DFT results

Crystal, Space group, System, Method, Remark, Result
SiH2CH3 adsorbed on Si-terminated tetragonal MoSi2(112) precovered with 3.6 (Cp) per nm², -, in-plane cell area 1.65 nm², RPBE//rev-vdW-DF2, "the same calculation in rev-vdW-DF2 missed its lab check on clean surfaces; the layer rearranges into a higher form than its reference, and a lower one may exist; the search may have missed a lower arrangement of the layer; the clean surface's cell may differ in width", ΔE_ads relative to the clean surface (positive = weaker adsorption) 1.40 eV
cobalt aluminide (CoAl), Pm-3m, "aluminum atoms randomly occupying cobalt lattice sites, 12% of Co sites or 6.1 defects per 100 total sites, initial magnetic moments parallel", LDA on PBEsol geometries, -, "electronic density of states at the Fermi energy, N(E_F) 0.59 states/(eV atom)"
amorphous In-Ga mixed oxide with a molar In-to-Ga ratio of 1:2, -, "Ga atom (bonded to 5 O at 1.87 to 2.09 Å), no defects, quench #5", DFT-r2SCAN, such values missed their lab check; a learned potential made the glass, C_Q (e²qQ/h) of ⁷¹Ga 14.8 MHz; EFG tensor asymmetry 0.77
HCOOH* → CHOH* + O* step on an Ru(0001) slab with 1.9 chd per nm² already adsorbed, -, "1.59 nm² cell, chd: 1,3-cyclohexadiene", optB88-vdW//rev-vdW-DF2, the same calculation in rev-vdW-DF2 missed its lab check on clean surfaces' barriers, reaction barrier measured from the adsorbed reactant 0.75 eV
amorphous In-Zn oxide (In:Zn = 2:1), -, "In atom (bonded to 4 O and 1 H; to 5 O without the defect; 2.15 Å from the defect) at an O vacancy holding one H (charge +1; as H on metal; the missing O was bonded to 4 In and 1 Zn; nearest metals Zn at 2.1 Å, In at 2.3 Å, In at 2.3 Å, In at 2.5 Å and In at 2.7 Å)", DFT-r2SCAN, "such values missed their lab check, which had only other elements; a learned potential made the glass", QCC C_Q for In-115 -254 MHz; EFG tensor asymmetry 0.57
near-interfacial oxygen vacancy in the GeO2/Ge(110) system, -, "distance to interface 1 = 4.4 Å, in a-GeO2, Ge coordination number 2", DFT-HSE06, one site in one model; one charge is only metastable; this method missed its lab check; includes rebonding, ΔQ (+2/0) 22.7 amu^½ Å
excess fluorine atom in a-Ta50N32O18, -, "in one cell, at the most stable site, with nearby atoms Ta 2.05, Ta 2.08, O 2.69 Å away", DFT-r2SCAN, "a most stable site has a host atom moved to another place, and a lower one may have been missed; a learned potential made the glass", "lowest of the three F vibrational frequencies with host atoms fixed 154 cm-1; partial-Hessian vibrational frequency (only the F atom displaced, middle of three modes) 386 cm-1; highest of the three F vibrational frequencies with host atoms fixed 435 cm-1"
Cu self-diffusion along the coincidence interface of Cu(111) with Ti-terminated TiN(111), -, "surface cell ratio 4:3, misorientation 30°, ε1 = -2.4% and ε2 = -2.4% in TiN", RPBE, the same calculation in r2SCAN missed its lab check; an idealized interface, vacancy formation energy E_v^f (Cu) 0.97 eV; E_f(Cu_i) 1.35 eV
product complex of the gas-phase protolysis TaCp(CO)4 + CH3OH → Ta(CH3O)(CO)4 + CpH, -, in the singlet electronic state, ωB97X-D3(BJ), -, H–C distance (bond formed in the reaction) 1.10 angstrom; Mayer bond order of the H–C bond formed in the reaction 0.91
Al0.25Ga0.75N capped with SiO2 on its polar surfaces, -, added F atom (bonded to 2 Ga at 1.99 to 2.16 Å with an angle of 90°; 0.5 Å into the amorphous SiO2 from the interface at the metal face (0001) of Al0.25Ga0.75N) at a Ga dangling bond (backed by three N) with added F (charge 0; 0.2 Å into the Al0.25Ga0.75N from the interface at the metal face (0001) of Al0.25Ga0.75N) in a stack, HSE06 ΔSCF, atoms' shifts narrowly missed their lab check; one small model of the interface, "F 1s line position on the binding-energy scale (Al0.25Ga0.75N VBM at zero, calibrated to one measured line) 682.11 eV"
"GaS homobilayer, both layers in the same orientation, stacked AbbA AbbA", -, "under a normal load of 4 GPa, stacking sequence read from the bottom, uppercase = anion", DFT (LDA), not checked against measurements, energy (enthalpy) referenced to the AbbA BccB stacking 226.05 meV per unit cell; interlayer spacing d (between the facing atomic planes) 3.247 angstrom
Sn on Ga's site with added H near the interface of amorphous Al2O3 on β-Ga2O3(-201), -, distance into β-Ga2O3 from interface 1: 7.0 Å, DFT-r2SCAN, one site in one model; its depth differs with its charge; this method missed its lab check, "length of the O-H bond, charge +2 1.020 angstrom; harmonic O–H stretching wavenumber in charge state +2 2655 cm-1; anharmonically corrected O-H stretching frequency, q = +2 2102 cm-1; harmonic O-D stretch wavenumber at charge state +2 1933 cm-1; anharmonic O-D stretching frequency, charge state +2 1647 cm-1"
Al:CdS in the wurtzite (P6₃mc) phase at [Al] = 1.2×10²¹ cm⁻³ (6.25% of the Cd sites), -, "periodic dopant array, charge state q = 0, cell fixed to the undoped r2SCAN+rVV10 lattice, no SOC", HSE06 on r²SCAN geometries, not checked against measurements, "VBM energy of the doped crystal relative to the pristine VBM, after alignment at the host cores -0.070 eV; fraction of spectral weight preserved at the valence band edge 81 %; Al character at the top of the valence band 0.1 %; doping-induced conduction band edge shift (aligned at the host cores) -0.265 eV; band-unfolding weight of the CBM state 96 %; projection of the CBM state onto Al 3.7 %"
bare monoclinic HfO2(001), -, "surface Hf atom (bonded to 5 O and H, and to C of the adsorbate; 0.8 Å below the adsorbate-free surface's top heavy atom) beside intact adsorbed GaEt3, coverage 0.95 per nm²", r²SCAN ΔSCF on r²SCAN+rVV10 geometries, "its lab check passed, but had no case like this; the surface is metastable, as it has a lower form; less sure for a transition metal in a compound", Hf 4f7/2 binding energy shift relative to the substrate peak 0.04 eV; Hf 4f7/2 initial-state shift vs. the substrate line 0.10 eV; final-state contribution to the Hf 4f7/2 core-level shift relative to the substrate peak -0.06 eV
"amorphous multicomponent oxide with In, Ga and Zn cations in a mole ratio of 2:1:1", -, "O atom (neighbours Zn at 1.87 Å (which has 4 O), Ga at 1.95 Å (5 O), Zn at 2.07 Å (4 O), In at 2.28 Å (5 O); 2.17 Å from the defect) at an O vacancy (charge +2; the missing O was bonded to 1 In, 1 Ga and 2 Zn; nearest metals Zn at 1.9 Å, Ga at 2.0 Å, In at 2.0 Å, Zn at 2.7 Å and Zn at 3.7 Å)", r²SCAN with half a core hole, such values missed their lab check; a learned potential made the glass; includes a lasting rearrangement of the glass, "defect-induced shift of the same atom's O K-edge onset -1.34 eV; ΔE_centroid (O K-edge XAS, relative to the same atom without the defect) -0.39 eV"
α-cristobalite SiO2(101) with 4.9 single silanols per nm², -, "reaction Si-O-H* + LaCp3 → Si-O-La(C5H5)2* + CpH (next cycle's ligand exchange; following O-H* + SiCl4 → O-SiCl3* + HCl and then O-SiCl3* + H2O → O-SiCl2(OH)* + HCl and then O-SiCl2(OH)* + H2O → O-SiCl(OH)2* + HCl and then O-SiCl(OH)2* + H2O → O-Si(OH)3* + HCl; the grafted Si is bonded to one O of the surface), 1.63 nm² cell", RPBE//r²SCAN+rVV10, not checked against measurements, E_ads before reaction (negative = bound) 0.16 eV; ΔE_rxn (separated reactants → separated products) 0.28 eV; overall reaction energy at the most favourable site found (isolated reactants → isolated products) -0.28 eV; relative energy of the adsorbed product state before desorption (separated reactants = 0) 0.13 eV; volatile by-product desorption energy 0.15 eV
Si3H8* + F* → SiH3SiH2SiH2* + HF* on Si-terminated NbSi2(10-12) with a F precoverage of 16.3 per nm², -, in-plane cell area 1.53 nm², harmonic transition-state theory on RPBE//rev-vdW-DF2, "the surface itself rearranges; the layer rearranges into a lower form than its reference; it may split as it lands; the layer rearranges into a higher form than its reference, and a lower one may exist; the layer has a lower arrangement that the search missed; may include a further rebuilding of the surface", "log10(k_f/s⁻¹) at 200 °C, per site at unit coverages -8.0; log10(k_f/s⁻¹) at 300 °C, per site at unit coverages -4.5; log10(k_f/s⁻¹) at 400 °C, per site at unit coverages -2.0"
B-Nb2O5, C2/c, Ir on Nb's site, DD-RSH-CAM, "spin-orbit coupling matters here, and is left out; less sure for a partly filled d or f shell", (+1/0) donor level above the valence band 2.04 eV; (+1/0) donor level below the conduction band 2.78 eV
silicon carbide (SiC), P63mc, "Ge_Si at the Si core of the vacancy-type Frank partial dislocation, 4H polytype, b = 1/4[0001], ξ along ⟨11-20⟩, faulted (0001) plane, lowest-energy core among those searched, 12.3 Å line length per defect", HSE06 on r²SCAN geometries, the same calculation in r2SCAN missed its lab check in Si, "E_b to the dislocation (q = 0, E_b > 0 attractive) 0.41 eV"
"Ge(100)-(2×1), with one H on each dimer atom", -, "etch step Br(g) → Br (on its neighbour Ge), with none of the surface's bonds parted (the first reaction of Br• near the Ge-Ge back bond of (*Ge)GeBr3; once the site has reacted with 2 HBr), 1.28 nm² cell", r²SCAN+rVV10, this method missed its lab check on barriers; a barrierless path may exist; a lower path may exist; another bond may react more easily; its electronic state is in doubt; semilocal DFT tends to lower or remove radicals' barriers; the etchant has already bound at the start; the saddle may be that of another motion, barrier height measured from the initial state of the reaction path 0.46 eV
CHC on Ir(111) with 3.9 preadsorbed N atoms per nm², -, in-plane cell area 1.03 nm², RPBE//rev-vdW-DF2, the same calculation in rev-vdW-DF2 missed its lab check on clean surfaces, ΔE_f [CH4(g)/H2(g) reference] 3.79 eV; ΔE_ads relative to the clean surface (positive = weaker adsorption) 0.58 eV
Mg-Si co-doped wurtzite Al0.75Sc0.25N with 4.17% Mg and 4.17% Si on the cation sites, -, "stress-free, one Al32Sc12Si2Mg2N48 SQS, homogeneous ferroelectric reversal along the path through the layered-hexagonal nonpolar reference", HSE06 on r²SCAN+rVV10 geometries, -, calculated band gap (at the transition state) 3.2 eV
the reaction Si2Cl6* → 2 SiCl3* on Co/Si-terminated CoSi(100) precovered with 2.6 acac per nm², -, "1.56 nm² cell, acac: acetylacetonate", RPBE//rev-vdW-DF2, "a lower path, on which other bonds change too, may exist; the reactant is unbound in this method, so this means little", reaction barrier measured from the adsorbed reactant 3.86 eV
"anatase TiO2:La,Li (1 La replacing Ti, 1 interstitial Li, 16-formula-unit cell)", -, "stress-free P1 cell, most stable atomic arrangement found, axes from the ideal anatase lattice (a ≤ b), evaluated for a single domain at 0 K with strain clamped", DFT (LDA), "the same calculation in r2SCAN+rVV10 missed its lab check; the cell is polar, so this may be a frozen ferroelectric's response", average static dielectric constant 38.5; static dielectric constant ε_0 in the a direction 42.3; static dielectric constant along b 47.9; static relative permittivity along the c axis 25.3
amorphous In-Zn oxide (In:Zn = 1:2), -, "O atom (bonded to 2 In and 2 Zn; 3.77 Å from the defect) at an O vacancy (charge +2; the missing O was bonded to 5 Zn; nearest metals Zn at 2.0 Å, Zn at 2.1 Å, Zn at 2.1 Å, Zn at 2.5 Å and Zn at 2.5 Å)", LAK on r²SCAN geometries, such values missed their lab check; a learned potential made the glass; includes a lasting rearrangement of the glass, ¹⁷O quadrupole coupling C_Q (eQV_zz/h) -2.50 MHz
Mo3Al intermetallic, Pm-3n, "K diffusing by the vacancy mechanism, occupying the Mo lattice site, associated with a missing Mo atom", DFT-r2SCAN, -, "net atomic charge of K from Bader analysis, lowest-energy state 0.55 e; K magnetic moment in the lowest-energy configuration 0 Bohr magnetons; ground-state relaxation volume 6.7 Å³; shortest K–Al interatomic distance in the most stable configuration 2.71 angstrom; shortest K–Mo interatomic distance in the most stable configuration 2.95 angstrom"
"amorphous multicomponent oxide with In, Ga and Zn cations in a mole ratio of 4:1:1", -, "O atom (bonded to 2 In and 1 Ga at 1.82 to 2.17 Å), no defects, quench #5", DFT-r2SCAN, such values missed their lab check; a learned potential made the glass, ¹⁷O quadrupole coupling C_Q (eQV_zz/h) 3.71 MHz; EFG tensor asymmetry 0.31
single Ru adatom on 1L-MoSe2, -, -, transition-state theory on rev-vdW-DF2, "the same calculation in r2SCAN+rVV10 missed its lab check on barriers; the prefactor is assumed, and may be tenfold off", site-to-site jump frequency per path along the easiest direction at 25 °C 1.8e-05 s⁻¹; site-to-site jump frequency per path along the easiest direction at 100 °C 0.077 s⁻¹; site-to-site jump frequency per path along the easiest direction at 250 °C 1100 s⁻¹; site-to-site jump frequency per path along the easiest direction at 400 °C 240000 s⁻¹
pristine Pt(111), -, "surface Pt atom (bonded to 9 Pt, and to N of the adsorbate; level with the adsorbate-free surface's top heavy atom; one of 3 alike) beside the adsorbed product of the step N2H4 → NHNH2* + H* (N2H4 dissociates at a bond to H), θ = 0.94 nm⁻²", r²SCAN on r²SCAN+rVV10 geometries, the program warned about the relaxation's electronic state; the product may have lower forms, "Q_Bader of Pt (ground state) 0.11 e; Bader charge on core-ionised Pt, counting the hole's positive charge 0.13 e"
Si(110) covered with hydrogen except at the reacting site, -, "band of the rock of GeH3 bonded to Ge (4 modes per cell) at the reacting site after the step Ge2H6(g) → GeH3* + GeH3* (at two bonded surface atoms (bare Ge and bare Ge)), in-plane cell area of 1.3 nm²", r²SCAN+rVV10, the product may have lower forms, "intensity-weighted average harmonic wavenumber 471 cm-1; harmonic freq. (deuterated, H → D) 341 cm-1"
Si2N2O, Cmc21, "C on N's site next to C on N's site, charge 0, spin 1, about C1 symmetry", DFT-HSE06, -, N↑ − N↓ summed over all C atoms 1.63 electrons; N↑ − N↓ summed over all N atoms 0.13 electrons; N↑ − N↓ summed over all O atoms 0.12 electrons; N↑ − N↓ summed over all Si atoms 0.12 electrons
Al(CH3CH(CH2)CH3) adsorbed on Al-terminated D023-ZrAl3(110), -, -, r²SCAN+rVV10//rev-vdW-DF2, the same calculation in rev-vdW-DF2 missed its lab check, formation energy referenced to solid Al and gas-phase CH4 and H2 2.31 eV